Calculated properties

Q: What does PBE give for tetragonal Sr₂NbTiO₆ (P4/mmm, No. 123)?
A: The DOS near E_F (about ±0.2 eV) is 0.211 states/eV per atom.

Q: What does r2SCAN+rVV10 give for tetragonal CuSn₃O₄ (P4mm, No. 99) (remark: doubtful: it includes the strain energy of another functional's geometry)?
A: The ΔH_f is -1.2 eV/atom.

Task: estimate the PET-OMat-S (machine-learned potential) result for FeCoNi2 (Pmm2) (+0.8% biaxial strain in the (010) plane).
Answer: energy relative to the unstrained structure 1.058 meV atom⁻¹ and mean in-plane normal stress in the tension-positive convention 1.846 GPa

Task: estimate the PET-OMAD-S (machine-learned potential) result for monoclinic AgCu₅Sn₂ (Pm, No. 6).
Answer: G_VRH 38.23 GPa and modulus of elasticity (Hill average) 102.7 GPa

Q: What does PBEsol give for cubic CeS (Fm3̄m, No. 225)?
A: The bulk modulus K is 100 GPa.
Experimentally, it has a bulk modulus of 82 GPa (static compression).

Task: estimate the MACE-MPA-0 (machine-learned potential) result for tetragonal ErNbO₄ (I4̄m2, No. 119) (remark: without LO-TO splitting).
Answer: highest optical phonon frequency at Γ 643 1/cm

Q: What does PBE+D3(BJ) give for trigonal ordered ScTeCl₀.₅I₀.₅ (P3m1, No. 156) (remark: without LO-TO splitting)?
A: The highest optical phonon frequency at Γ is 281 1/cm.

Q: What does PBE give for SiGe (Pnma) (+3% uniaxial strain along [010])?
A: The average volume per atom is 22 Å³ per atom.

Q: What does PET-OMat-S (machine-learned potential) give for Al2RuFeO6 (R3)?
A: The G_VRH is 89.32 GPa, the modulus of elasticity (Hill average) is 229.9 GPa, the C11 is 327.7 GPa, the C12 is 143.6 GPa, the C13 is 106.6 GPa and the C33 is 266.5 GPa.

Task: estimate the PBE+U result for MnCr2Se2O10 (C2/m).
Answer: maximum local spin moment 4.640 Bohr magnetons

Task: estimate the PBEsol result for Ti3PtSi4 (Pm) (-1.5% biaxial strain in the (001) plane).
Answer: unit-cell parameter a 4.849 Å, lattice constant b 3.661 Å, length of lattice vector c 6.476 Å, density ρ 6.517 g/cm3, mean NN distance 2.440 Å and d_min(Pt–first shell) 2.411 Å

Q: What does SevenNet-l3i5 (machine-learned potential) give for rhombohedral ordered SnSi₁.₅Ge₁.₅C (R3m, No. 160) (remark: doubtful: it relaxed to a cell whose proportions differ from the given one's by over 8%)?
A: The average volume per atom is 19 Å³ per atom.